Computed values

| Crystal | Symmetry | System | Method | Remark | Result | expt. |
|---|---|---|---|---|---|---|
| monoclinic Ti3WSi8 | C2, monoclinic | - | PW91 | - | density of states within about 0.4 eV of the Fermi level 0.408 states/eV per atom | - |
| L10 NiFe | - | neutral missing nickel atom (V_Ni), supercell size: 32 atoms | DFT (PBEsol) | - | mean outward shift of the defect site's first shell of neighbours -0.022 Å; largest shift of a host atom 0.035 Å | - |
| alpha-B | R-3m | neutral B interstitial, 48-atom cell | WC | - | theoretical gap between filled and empty levels 0.000 eV | - |
| MoSi2-type Cr2Al(100) slab | - | 7.3 Å thick film | r2SCAN meta-GGA | doubtful | mean distance to the nearest neighbour 2.338 Å; distance between the film's outermost nuclei 6.078 Å; shortest distance between two atoms 2.161 Å | - |
| cubic lithium oxide | Fm-3m, cubic | neutral missing oxygen atom (V_O), in the lithium-rich limit, using a cell of 48 atoms | SevenNet-l3i5+D3(BJ) (machine-learned potential) | - | formation energy 1.73 eV | - |
| chromium diboride | - | slab cut parallel to the (11-20) plane, ≈7 Å thick, Cr → W substitution at the outermost Cr sites | DFT-LDA | - | magnetic moment 0.02 μB/atom | - |
| orthorhombic ordered Al0.5Ga0.5Sb | Pmn21, orthorhombic | - | MACE-MPA-0 (machine-learned potential) | - | shear modulus (Hill average) 25.63 GPa; Young's modulus (Hill average) 65.95 GPa; highest zone-centre vibration of the computed cell 286.8 cm⁻¹; Poisson's ratio (Hill average) 0.286; Vickers hardness (empirical estimate) 3.870 GPa; longitudinal speed of sound in a polycrystal 4.254 km/s | Al0.5Ga0.5Sb (alloy, F-43m): Knoop hardness 335 kgf/mm² (polycrystal) |
| ZnCd3Se4 | I-42m | sheet, 5 layers | PBE+D3(BJ) | - | hole mass (harmonic mean over directions) 0.276 m_e | - |